DFT results

Q: What does SevenNet-0 (machine-learned potential) give for tetragonal HfGeSe4 (space group No. 88) (+2.4% strain along [100], no Poisson relaxation)?
A: The energy relative to the unstrained cell is 4.123 meV/atom and the uniaxial stress, positive in tension is 2.339 GPa.

Q: What does GFN1-xTB (tight binding) give for monoclinic Pb5SnTe6 (space group No. 12) (biaxial ε_∥ = +2.25%, (100) plane)?
A: The energy relative to the unstrained cell is 7.173 meV/atom and the mean in-plane stress, positive in tension is 1.774 GPa.